Q: What does HSE06 give for a lanthanum atom occupying a tantalum lattice site (La_Ta) in tantalum disilicide [P3212, #153] (1 out of 9)?
A: The density of states within about 0.4 eV of the Fermi energy is 0.223 states/eV per atom.

Q: What does HSE06 give for a carbon atom occupying a boron lattice site (C_B) in NiCr2B2 [P4/mbm, #127] (1 out of 16)?
A: The density of states within about 0.4 eV of the Fermi energy is 0.468 states/eV per atom.

Q: What does r2SCAN+rVV10 give for a silver atom occupying a palladium lattice site (Ag_Pd) in delta-Al3Pd2 (doped with 8.33% silver)?
A: The density of states within about 0.4 eV of the Fermi energy is 0.218 states/eV per atom.

Q: What does WC give for Ti4NbNi3Ge4 [Pm]?
A: The density of states within about 0.4 eV of the Fermi energy is 0.715 states/eV per atom.

Task: estimate the r²SCAN result for a neutral vacant palladium site (Va_Pd) (site 2 of 2) in Pd3Ti [I4/mmm, #139] (cell size N_atoms = 32).
Answer: density of states within about 0.4 eV of the Fermi energy 0.581 states/eV per atom

Q: What does PBEsol give for a neutral vacant oxygen site (Va_O) (site 1 of 2) in VNb2O6 [P42/mnm, #136] (cell size N_atoms = 36) (remark: not the ground state)?
A: The density of states within about 0.4 eV of the Fermi energy is 0.534 states/eV per atom, the spin polarisation of the electronic states near the Fermi level is 28.49 %, the total magnetic moment per cell is 10.37 μB and the maximum local spin moment is 1.544 μB.

Task: estimate the TM result for a cadmium atom occupying a magnesium lattice site (Cd_Mg) in In3CuIr2Mg3 [P-62m, #189] (1 out of 9).
Answer: density of states within about 0.4 eV of the Fermi energy 0.406 states/eV per atom

Q: What does r2SCAN+SOC give for AgAu4Pt [Cmc21, #36]?
A: The density of states within about 0.4 eV of the Fermi energy is 0.352 states/eV per atom.

Task: estimate the HSE06 result for Hf substituting for Sr (11-fold site) in Sr6PtBi2 [P-62m] (1 in 18).
Answer: density of states within about 0.4 eV of the Fermi energy 0.446 states/eV per atom

Task: estimate the r²SCAN result for Pd4WHf3Si4 [Pm, #6].
Answer: density of states within about 0.4 eV of the Fermi energy 0.439 states/eV per atom and enthalpy of mixing ΔH_mix from the Pnma end members WPdSi and HfPdSi 4.994 meV/atom

Task: estimate the PBEsol result for a germanium atom occupying an aluminum lattice site (Ge_Al) (site 2 of 3) in Al6Fe [Cmcm, #63] (1 out of 24).
Answer: density of states within about 0.4 eV of the Fermi energy 0.351 states/eV per atom

Q: What does PBEsol give for a neutral vacant indium site (Va_In) in GaIn2Zr [P4/mmm, #123] (cell size N_atoms = 32)?
A: The density of states within about 0.4 eV of the Fermi energy is 0.468 states/eV per atom.

Q: What does SCAN give for a lanthanum atom occupying a barium lattice site (La_Ba) in tetragonal Ba122 (1 out of 5)?
A: The density of states within about 0.4 eV of the Fermi energy is 0.750 states/eV per atom.

Task: estimate the r2SCAN+SOC result for a neutral vacant lanthanum site (Va_La) (site 3 of 3) in ordered LaIn0.2Al0.8 [P4/mmm, #123] (cell size N_atoms = 40).
Answer: density of states within about 0.4 eV of the Fermi energy 0.601 states/eV per atom

Q: What does PBEsol give for neutral interstitial boron (B_i) in In2Cu9Mg [C2/m, #12] (cell size N_atoms = 36) (remark: doubtful: it relaxed to a cell whose proportions differ from the given one's by over 8%)?
A: The density of states within about 0.4 eV of the Fermi energy is 0.346 states/eV per atom.

Q: What does r²SCAN give for bismuth at the iridium position (site 2 of 2) in tetragonal FeIr<sub>3</sub> [P4/mmm] (1/24 substitution)?
A: The density of states within about 0.4 eV of the Fermi energy is 0.881 states/eV per atom, the spin polarisation of the electronic states near the Fermi level is -2.69 % and the maximum local spin moment is 3.307 μB.

Q: What does HSE06 give for cupric oxide [P42/mmc, #131] (remark: doubtful: a missing or small moment may come from starting with too little spin, or none)?
A: The density of states within about 0.4 eV of the Fermi energy is 0.385 states/eV per atom.

Q: What does r²SCAN give for a ruthenium atom occupying a cobalt lattice site (Ru_Co) in GaCoFe2 [P4/mmm, #123] (1 out of 8)?
A: The density of states within about 0.4 eV of the Fermi energy is 0.514 states/eV per atom, the spin polarisation of the electronic states near the Fermi level is -34.41 %, the total magnetic moment per cell is 53.6 μB and the maximum local spin moment is 2.786 μB.

Task: estimate the optPBE-vdW result for In3Ni [P42/mnm, #136].
Answer: density of states within about 0.4 eV of the Fermi energy 0.488 states/eV per atom

Q: What does PBEsol give for TiCuGeSi [P4/nmm]?
A: The density of states within about 0.4 eV of the Fermi energy is 0.454 states/eV per atom.

Task: estimate the PBEsol result for a neutral Co vacancy in MnCoZn2 [P4mm] (32-atom cell) (remark: doubtful: it relaxed to a cell whose proportions differ from the given one's by over 8%).
Answer: density of states within about 0.4 eV of the Fermi energy 0.627 states/eV per atom, total magnetic moment per cell 0.001 μB and maximum local spin moment 2.426 μB

Q: What does HSE06 give for a neutral vacant magnesium site (Va_Mg) in InScLaMg [F-43m, #216] (cell size N_atoms = 32)?
A: The density of states within about 0.4 eV of the Fermi energy is 0.598 states/eV per atom.

Q: What does r2SCAN+rVV10 give for a nickel atom occupying an iridium lattice site (Ni_Ir) in A15 IrNb3 (1 out of 8)?
A: The density of states within about 0.4 eV of the Fermi energy is 0.734 states/eV per atom.

Task: estimate the HSE06 result for MoNbSi [P-62m, #189].
Answer: density of states within about 0.4 eV of the Fermi energy 0.303 states/eV per atom

Task: estimate the PBEsol result for neutral interstitial palladium (Pd_i) in CuPd3Y4 [Pmm2, #25] (cell size N_atoms = 32).
Answer: density of states within about 0.4 eV of the Fermi energy 0.665 states/eV per atom

Task: estimate the r²SCAN result for Pt4MgCa2Ge3 [C222, #21].
Answer: density of states within about 0.4 eV of the Fermi energy 0.464 states/eV per atom

Task: estimate the MS-PBEl result for Y2Pd5Ge2 [P4/mmm].
Answer: density of states within about 0.4 eV of the Fermi energy 0.365 states/eV per atom

Q: What does AM05 give for TaVW4Mo2 [P-4m2]?
A: The density of states within about 0.4 eV of the Fermi energy is 0.460 states/eV per atom.

Task: estimate the r2SCAN+SOC result for AlPt3Ca2Ge4 [P-4m2, #115].
Answer: density of states within about 0.4 eV of the Fermi energy 0.385 states/eV per atom

Q: What does BEEF-vdW give for potassium hexabromoiridate(IV) [C2/m, #12]?
A: The density of states within about 0.4 eV of the Fermi energy is 0.647 states/eV per atom, the spin polarisation of the electronic states near the Fermi level is -30.37 % and the maximum local spin moment is 0.553 μB.

Task: estimate the AM05 result for ZrScSe3 [P-6c2, #188].
Answer: density of states within about 0.4 eV of the Fermi energy 0.322 states/eV per atom

Q: What does HSEsol give for a neutral La vacancy in LaRhSi2 [P21/m] (32-atom cell)?
A: The density of states within about 0.4 eV of the Fermi energy is 0.332 states/eV per atom.